First-principles data

Q: What does r²SCAN+rVV10 give for Bi2AuPtBa in P21/m, No. 11?
A: The states at Fermi level with spin-orbit coupling is 0.27 per eV per atom.

Q: What does DFT (r2SCAN) give for GaPtTi2 in P4/mmm, No. 123?
A: The states at Fermi level with spin-orbit coupling is 0.79 per eV per atom.